{"formula": "monoclinic Pb2HgS2Cl2", "sg": "#12", "case": "+2% biaxial strain in the (001) plane", "xc": "DFT-HSE06", "average volume per atom [Å³/atom]": 33.2}
{"formula": "triclinic ordered Mg0.25Cd0.25Hg0.5Se", "sg": "#2", "xc": "PET-MAD-S 1.6 (machine-learned potential)", "average volume per atom [Å³/atom]": 27.2}
{"formula": "orthorhombic ordered Mg0.25Zn0.75S0.25Te0.75", "sg": "#38", "xc": "PET-OMat-S (machine-learned potential)", "average volume per atom [Å³/atom]": 28.3}
{"formula": "tetragonal YFeIrSi2", "sg": "#119", "case": "+2% biaxial strain in the (001) plane", "xc": "DFT-PBEsol", "average volume per atom [Å³/atom]": 15.8}